* HfPd2Hg2 (P4/nmm): r2SCAN+rVV10 cell volume per atom 19 Å³/atom
* triclinic CdCl₂·H₂O (P1̄): HSE06+D3 net magnetization 0.0 μB/atom
* rhombohedral BBr₉Cl₆Cs₃F₄GaRb₁₂ (R3m): r2SCAN+rVV10 density 3.29 g/cm^3, cohesion energy 3.48 eV/atom
* Ti5IrO12 (F222): r2SCAN+U (remark: the magnetic order is undecided) maximum local moment m_max 0.44 μ_B, saturation magnetic polarisation J_s 0.06 T, E(lowest non-FM order) − E(FM) -0.2 meV per magnetic atom
* Hg2Cd2TeSe3 (C2): r2SCANh calculated lowest direct bandgap 0.66 eV, calculated band gap with SOC 0.52 eV, density 6.76 g/cm^3, formation energy with respect to competing phases 29 meV per atom
* triclinic Ba₅O₂₄Ru₆ (P1̄): r2SCAN, with faces that a learned potential relaxed and DFT didn't nanoparticle formation energy ΔE_f at a size of 5 nm, using slab models relaxed only with a machine-learned interatomic potential -1.588 eV/atom
* tetragonal Ga₃NaSi (I4mm), non-spin-polarized: r²SCAN cell volume per atom 19 Å³/atom
* orthorhombic Ag₂CuO₄ReTe (P2₁2₁2₁): r²SCAN net magnetization 0.0 μB/atom
* orthorhombic BGaTa₃ (Cmcm): r²SCAN cell volume per atom 15 Å³/atom
* tetragonal N₅Nb₄ (I4/m), (0 0 1) surface plane: r²SCAN (remark: on (001), N next to Nb, H to N and Nb) r2SCAN E_act for NH₃_ads dissociation 0.68 eV, r2SCAN TS energy for NH₃ dissociation relative to the gas-phase molecule and clean surface -0.27 eV
* YF3 (P-3c1): r2SCAN+rVV10 heat of formation -4.5 eV/atom [lab value: YF3 (Pnma): formation enthalpy -1718.8 kJ/mol (298 K)]
* cubic DyFO (F4̄3m), (1 1 0) surface plane: r²SCAN E_surf 1.0 J/m2
* andalusite (Al₂O₅Si): r²SCAN density 3.15 g/cm^3, formation energy with respect to competing phases -4 meV per atom, cohesion energy 6.46 eV/atom [lab value: density 3.2 g/cm³ (andalusite)]
* tetragonal Ca₃OSi (I4₁/a): r2SCAN+rVV10 heat of formation -1.5 eV/atom
* Ba2AuBi (Fm-3m): r2SCAN+rVV10 density 7.97 g/cm^3, formation energy with respect to competing phases 24 meV per atom, cohesion energy 3.73 eV/atom
* tetragonal Bi₂O₄Pd (P4/ncc): r2SCANh calculated lowest direct bandgap 1.66 eV, density 8.81 g/cm^3, formation energy with respect to competing phases -20 meV per atom [lab value: density 8.7 g/cm³ (CuBi2O4 type)]